compound; symmetry; theory; result
Ba3Sn9Bi2; Immm, no. 71; DFT-r2SCAN; "mean Bader basin volume (Ba) 29.6 Å³; mean Bader basin volume (Sn) 32.7 Å³; mean Bader basin volume (Bi) 38.1 Å³"
ordered Ta0.75Nb0.25Mo2; Immm, no. 71; DFT-r2SCAN; "mean Bader basin volume (Ta) 15.5 Å³; mean Bader basin volume (Nb) 14.6 Å³; mean Bader basin volume (Mo) 16.8 Å³"
YMgPt2; P4/mmm; DFT-r2SCAN; "mean Bader basin volume (Y) 13.8 Å³; mean Bader basin volume (Mg) 5.5 Å³; mean Bader basin volume (Pt) 27.3 Å³"
Zr2Zn2InAl; P-6m2; DFT-r2SCAN; "mean Bader basin volume (Zr) 16.7 Å³; mean Bader basin volume (Zn) 19.1 Å³; mean Bader basin volume (In) 22.7 Å³; mean Bader basin volume (Al) 16.6 Å³"
ordered Y2Te2.5Se0.5; C2/m, no. 12; r²SCAN+rVV10; "mean Bader basin volume (Y) 16.3 Å³; mean Bader basin volume (Te) 46.6 Å³; mean Bader basin volume (Se) 35.1 Å³"
Hf; P6_3/mmc, no. 194; DFT-r2SCAN; mean Bader basin volume (Hf) 22.4 Å³
Sr2AuIn2; Amm2, no. 38; DFT-r2SCAN; "mean Bader basin volume (Sr) 21.0 Å³; mean Bader basin volume (Au) 33.1 Å³; mean Bader basin volume (In) 37.0 Å³"
KP5; Pmc2_1, no. 26; r²SCAN+rVV10; "mean Bader basin volume (K) 21.9 Å³; mean Bader basin volume (P) 24.3 Å³"
MnPu2N2Te2; C2/m, no. 12; DFT-r2SCAN; "mean Bader basin volume (Mn) 11.6 Å³; mean Bader basin volume (Pu) 19.2 Å³; mean Bader basin volume (N) 12.8 Å³; mean Bader basin volume (Te) 33.9 Å³"
Y3C2; P-3m1, no. 164; r²SCAN+rVV10; "mean Bader basin volume (Y) 20.7 Å³; mean Bader basin volume (C) 21.5 Å³"
CaNi2O4; C2/m; r²SCAN+U; "mean Bader basin volume (Ca) 12.5 Å³; mean Bader basin volume (Ni) 8.2 Å³; mean Bader basin volume (O) 12.4 Å³"
Ca4Cu5Si3; Cm, no. 8; DFT-r2SCAN; "mean Bader basin volume (Ca) 13.4 Å³; mean Bader basin volume (Cu) 19.4 Å³; mean Bader basin volume (Si) 23.0 Å³"
EuAgW2O8; C2/m, no. 12; DFT-r2SCAN; "mean Bader basin volume (Ag) 19.3 Å³; mean Bader basin volume (Eu) 14.4 Å³; mean Bader basin volume (W) 9.1 Å³; mean Bader basin volume (O) 13.1 Å³"
Sc5Au2In4; Pbam, no. 55; DFT-r2SCAN; "mean Bader basin volume (Sc) 12.5 Å³; mean Bader basin volume (Au) 27.9 Å³; mean Bader basin volume (In) 29.1 Å³"
IrZnGa4; I4/mcm, no. 140; DFT-r2SCAN; "mean Bader basin volume (Ir) 20.9 Å³; mean Bader basin volume (Zn) 13.4 Å³; mean Bader basin volume (Ga) 16.0 Å³"
Zr3PdPtAuZn3; P-6, no. 174; DFT-r2SCAN; "mean Bader basin volume (Zr) 14.2 Å³; mean Bader basin volume (Pd) 22.5 Å³; mean Bader basin volume (Pt) 24.7 Å³; mean Bader basin volume (Au) 23.2 Å³; mean Bader basin volume (Zn) 15.0 Å³"